DFT results

[r²SCAN] orthorhombic ordered Cd0.25Zn0.75O(110) surface (Pmn2_1), CdO-terminated, with ZnO beneath: surface energy σ = 1.08 J/m²
[HSE] rhombohedral Sb2Te2S (R-3m), S-on-Sb antisite defect: acceptor level (0/-) above Ev = 0.00 eV, acceptor level (0/-) below Ec = 0.46 eV